First-principles data

monoclinic NaCl·2H2O (P2_1/c), conduction electrons / HSE06 + SOC / thermoelectric power at 900 K and a carrier density of 1e+18 cm⁻³ -542 μV/K / thermoelectric power at 900 K and a carrier density of 1e+19 cm⁻³ -345 μV/K / thermoelectric power at 900 K and a carrier density of 1e+20 cm⁻³ -162 μV/K
tetragonal MgInAlS4 (I-4), conduction electrons / r2SCAN + SOC / thermoelectric power at 900 K and a carrier density of 1e+18 cm⁻³ -498 μV/K / thermoelectric power at 900 K and a carrier density of 1e+19 cm⁻³ -303 μV/K / thermoelectric power at 900 K and a carrier density of 1e+20 cm⁻³ -132 μV/K
triclinic C14H18CdO12S2 (P-1), holes / r2SCAN + SOC (remark: The holes are so heavy that they may hop rather than move in bands, which the calculation assumes) / thermoelectric power at 900 K and a carrier density of 1e+18 cm⁻³ 766 μV/K / thermoelectric power at 900 K and a carrier density of 1e+19 cm⁻³ 568 μV/K / thermoelectric power at 900 K and a carrier density of 1e+20 cm⁻³ 369 μV/K / thermoelectric power at 900 K and a carrier density of 1e+21 cm⁻³ 167 μV/K
Bi3ScSe6 (P21/m), holes / HSE06 + SOC / thermoelectric power at 900 K and a carrier density of 1e+18 cm⁻³ -82 μV/K / thermoelectric power at 900 K and a carrier density of 1e+19 cm⁻³ 257 μV/K / thermoelectric power at 900 K and a carrier density of 1e+20 cm⁻³ 236 μV/K / thermoelectric power at 900 K and a carrier density of 1e+21 cm⁻³ 100 μV/K
wurtzite-stannite Cu2ZnGeS4, conduction electrons / r2SCAN + SOC (remark: The undoped crystal's own electrons and holes change the coefficient by 10 μV/K or more up to 10¹⁸ per cm³ at 900 K, and the second set's often at heavier doping and lower temperature too. Those values hang on the gap, and on giving electrons and holes the same relaxation time. r2SCAN usually makes a gap too narrow. HSE06 gives these bands a gap of 1.77 eV) / thermoelectric power at 900 K and a carrier density of 1e+18 cm⁻³ -492 μV/K / thermoelectric power at 900 K and a carrier density of 1e+19 cm⁻³ -326 μV/K / thermoelectric power at 900 K and a carrier density of 1e+20 cm⁻³ -191 μV/K / thermoelectric power at 900 K and a carrier density of 1e+21 cm⁻³ -107 μV/K
ZnAlON (Pca21), electrons / HSE06 + SOC / thermoelectric power at 900 K and a carrier density of 1e+18 cm⁻³ -489 μV/K / thermoelectric power at 900 K and a carrier density of 1e+19 cm⁻³ -294 μV/K / thermoelectric power at 900 K and a carrier density of 1e+20 cm⁻³ -123 μV/K
tetragonal YbClF (P4/nmm), holes / HSE06 + SOC (remark: The holes are so heavy that they may hop rather than move in bands, which the calculation assumes) / thermoelectric power at 900 K and a carrier density of 1e+18 cm⁻³ 1030 μV/K / thermoelectric power at 900 K and a carrier density of 1e+19 cm⁻³ 831 μV/K / thermoelectric power at 900 K and a carrier density of 1e+20 cm⁻³ 633 μV/K / thermoelectric power at 900 K and a carrier density of 1e+21 cm⁻³ 434 μV/K
tetragonal Ag2MgSnS4 (I-4), conduction electrons / r2SCAN + SOC / thermoelectric power at 900 K and a carrier density of 1e+18 cm⁻³ -446 μV/K / thermoelectric power at 900 K and a carrier density of 1e+19 cm⁻³ -254 μV/K / thermoelectric power at 900 K and a carrier density of 1e+20 cm⁻³ -101 μV/K
monoclinic Ta2PtSe7 (C2/m), holes / HSE06 + SOC / thermoelectric power at 900 K and a carrier density of 1e+18 cm⁻³ -18 μV/K / thermoelectric power at 900 K and a carrier density of 1e+19 cm⁻³ -17 μV/K / thermoelectric power at 900 K and a carrier density of 1e+20 cm⁻³ -11 μV/K / thermoelectric power at 900 K and a carrier density of 1e+21 cm⁻³ 53 μV/K
Hg3S2F2 (I213), electrons / HSE06 + SOC / thermoelectric power at 900 K and a carrier density of 1e+18 cm⁻³ -501 μV/K / thermoelectric power at 900 K and a carrier density of 1e+19 cm⁻³ -305 μV/K / thermoelectric power at 900 K and a carrier density of 1e+20 cm⁻³ -131 μV/K
trigonal BiScV2O8 (P-3m1), holes / HSE06 + SOC / thermoelectric power at 900 K and a carrier density of 1e+18 cm⁻³ 773 μV/K / thermoelectric power at 900 K and a carrier density of 1e+19 cm⁻³ 574 μV/K / thermoelectric power at 900 K and a carrier density of 1e+20 cm⁻³ 376 μV/K / thermoelectric power at 900 K and a carrier density of 1e+21 cm⁻³ 178 μV/K
orthorhombic Li4Ca(BO3)2 (Pnnm), conduction electrons / r2SCAN + SOC / thermoelectric power at 900 K and a carrier density of 1e+18 cm⁻³ -583 μV/K / thermoelectric power at 900 K and a carrier density of 1e+19 cm⁻³ -386 μV/K / thermoelectric power at 900 K and a carrier density of 1e+20 cm⁻³ -198 μV/K / thermoelectric power at 900 K and a carrier density of 1e+21 cm⁻³ -57 μV/K